Formula, Case, Method, Remark, IR intensity per cell with the field normal to the surface [km/mol]
"SiO2(101) (α-cristobalite, 4.9 single silanols/nm²)", "band of the Si-O stretch of OH bonded to Si (2 modes per cell) at the reacting site before the step Hf-O-H* + InMe3 → Hf-O-InMe2* + CH4 (earlier: HfCl4 binds at O-H and loses Cl as HCl, then H2O replaces the grafted group's Cl with OH, releasing HCl (three times)), 1.6 nm² cell", r2SCAN+rVV10, not checked against measurements, 110